DFT results

fragmentation of Rh(211)-bound SiH2OC(CF3)(CHC(CF3)(O)) into SiH2 and hexafluoroacetylacetonate (hfac) adsorbates, hfac: hexafluoroacetylacetonate
functional: r2SCAN+rVV10//rev-vdW-DF2
remark: not checked against measurements; the slab's lower magnetic state isn't used
reaction energy at infinite separation of the adsorbed species: -0.27 eV

*SiFI3 → *SiI3 + *F on C54-TiSi2(111) (Si-terminated)
functional: optB88-vdW//rev-vdW-DF2
remark: not checked against measurements
reaction energy at infinite separation of the adsorbed species: -0.68 eV